| formula | space group | system | method | remark | energy of the overall reaction per atom removed [eV] |
|---|---|---|---|---|---|
| AlF$_{3}$/α-AlF$_{3}$(01$\bar{1}$2) with one AlF$_{3}$ unit added | - | reaction Al* + 3 F* + 3 HNMe2(g) → Al(NMe2)3(g) + 3 HF(g) at the added Al atom (originally bonded to 5 F), 1.92 nm² cell | ωB97M-V//r²SCAN+rVV10 | r2SCAN+rVV10 missed its lab check on which materials etch | 6.40 |
| non-crystalline Al$_{2}$O$_{3}$ with 7.2 F atoms per square nanometre | - | reaction Al* + 3 F* + HBr(g) → Al vacancy + AlF2Br(g) + HF(g) at a top Al atom (originally bonded to 2 O and 2 F), 1.11 nm² cell | r²SCAN+rVV10 | this method missed its lab check on which materials etch; one patch of a glass that a learned potential made; the surface is metastable, as it has a lower form | 3.54 |
| amorphous ZrF4 | - | reaction Zr* + 4 F* + 3 HCl(g) → Zr vacancy + ZrFCl3(g) + 3 HF(g) at a top Zr atom (originally bonded to 6 F), 1.39 nm² cell | HSE06-D3(BJ)//r²SCAN+rVV10 | r2SCAN+rVV10 missed its lab check on which materials etch; one site of one small amorphous model | 3.16 |
| (01$\bar{1}$2) InF$_{3}$ | - | reaction In* + 3 F* + HCOOH(g) → In vacancy + InF2(HCOO)(g) + HF(g) at a top In atom (originally bonded to 6 F), 1.17 nm² cell | rev-vdW-DF2//r²SCAN+rVV10 | r2SCAN+rVV10 missed its lab check on which materials etch | 3.74 |
| ZrF$_{4}$ (β polymorph), (100) surface | - | reaction Zr* + 4 F* + 3 SiCl4(g) → Zr vacancy + ZrFCl3(g) + 3 SiFCl3(g) at a top Zr atom (originally bonded to 6 F), 1.54 nm² cell | HSE06-D3(BJ)//r²SCAN+rVV10 | r2SCAN+rVV10 missed its lab check on which materials etch | 2.23 |
| clean amorphous HfO$_{2}$ surface | - | reaction Hf* + 4 HCOOH(g) → Hf vacancy holding 4 H + Hf(HCOO)4(g) at a top Hf atom (originally bonded to 5 O), 1.19 nm² cell | HSE06-D3(BJ)//r²SCAN+rVV10 | r2SCAN+rVV10 missed its lab check on which materials etch; one patch of a glass that a learned potential made | -2.87 |
| (111) BaF$_{2}$ | - | reaction Ba* + 2 F* + Al(CH3)3(g) → Ba vacancy + BaF(CH3)(g) + AlF(CH3)2(g) at a top Ba atom (originally bonded to 7 F), 1.48 nm² cell | ωB97M-V//r²SCAN+rVV10 | r2SCAN+rVV10 missed its lab check on which materials etch | 6.94 |
| SnF4(001) | - | reaction Sn* + 4 F* + 3 CH4(g) → Sn vacancy + SnF(CH3)3(g) + 3 HF(g) at a top Sn atom (originally bonded to 6 F), 1.65 nm² cell | rev-vdW-DF2//r²SCAN+rVV10 | r2SCAN+rVV10 missed its lab check on which materials etch | 5.19 |
| sixfold-coordinated site on ScF$_{3}$(100) | - | reaction Sc* + 3 F* + 3 HCl(g) → Sc vacancy + ScCl3(g) + 3 HF(g) at a top Sc atom (originally bonded to 6 F), 1.62 nm² cell | r²SCAN+rVV10 | this method missed its lab check on which materials etch; includes a rearrangement of the surface; the vacancy's form may be peculiar to r2SCAN+rVV10 | 4.96 |
| HfF4(100) | - | reaction Hf* + 4 F* + H2(g) → Hf vacancy + HfHF3(g) + HF(g) at a top Hf atom (originally bonded to 6 F), 1.52 nm² cell | RPBE//r²SCAN+rVV10 | r2SCAN+rVV10 missed its lab check on which materials etch | 2.79 |
| MgCl2(10-14) | - | reaction Mg* + 2 Cl* + 2 CH3OH(g) → Mg vacancy + Mg(OCH3)2(g) + 2 HCl(g) at a top Mg atom (originally bonded to 5 Cl), 1.56 nm² cell | ωB97M-V//r²SCAN+rVV10 | r2SCAN+rVV10 missed its lab check on which materials etch | 5.15 |
| surface-fluorinated monoclinic ZrO$_{2}$($\bar{1}$11) (F coverage: 18.0 atoms/nm²) | - | reaction Zr* + 4 F* + 2 Hhfac(g) → Zr vacancy + ZrF2(hfac)2(g) + 2 HF(g) at a top Zr atom (originally bonded to already come out onto the surface, 6.4 Å from its site, and has 6 F), in a rebuilt form of the surface, 1.33 nm² cell | r²SCAN+rVV10 | this method missed its lab check on which materials etch; the surface has many rebuilt forms, and lower ones may exist; the surface is metastable, as it has a lower form | 2.11 |
| amorphous GaF3 | - | reaction Ga* + 3 F* + HCl(g) → Ga vacancy + GaF2Cl(g) + HF(g) at a top Ga atom (originally bonded to 5 F), 1.39 nm² cell | rev-vdW-DF2//r²SCAN+rVV10 | r2SCAN+rVV10 missed its lab check on which materials etch; one site of one small amorphous model | 2.05 |
| (10$\bar{1}$4) CoCl$_{2}$ | - | reaction Co* + 2 Cl* + 2 THF(g) → Co vacancy + CoCl2(THF)2(g) at a top Co atom (originally bonded to 5 Cl), 1.49 nm² cell | rev-vdW-DF2//r²SCAN+rVV10 | not checked against measurements | 0.41 |
| bulk NiCl2 | R-3m | etch reaction NiCl2(s) + H2(g) → NiHCl(g) + HCl(g) | RPBE//r²SCAN+rVV10 | only r2SCAN+rVV10 has a lab check's verdict | 2.39 |
| clean Y$_{2}$O$_{3}$(111) slab with the bixbyite structure | - | reaction Y* + 3 Hacac(g) → Y vacancy holding 3 H + Y(acac)3(g) at a top Y atom (originally bonded to 5 O), 1.94 nm² cell | ωB97M-V//r²SCAN+rVV10 | r2SCAN+rVV10 missed its lab check on which materials etch | -1.77 |